At the DFT (LDA) level, the (101) surface of Sr3Co2O4Cl2 (I4/mmm) (3.8 Å film) shows a net spin moment of 0.54 μB/atom.
At the DFT-PBEsol level, Cu(Ti) in monoclinic titanium trisulfide (TiS3) (P2_1/m, monoclinic) (1 out of 8) (remark: doubtful: it includes the strain energy of another functional's geometry) shows a ΔE_sub of 5.20 eV.